First-principles data

With HSE06, we obtain for Re incorporated on the Si sublattice (Re$_{\mathrm{Si}}$) in zinc-blende GeSi (space group F$\bar{4}$3m) (an ordered alloy, charge +1, spin 1, about Td symmetry, nucleus: Re with 4 Ge at 2.46 Å, part of the defect and with the most spin) (remark: transition-metal guests' couplings missed their lab check; a mean over unlike nuclei or directions; the orbital term is left out, and may be large) an axial ¹⁸⁷Re hyperfine coupling b (A∥ = a + 2b) of 0.00 MHz.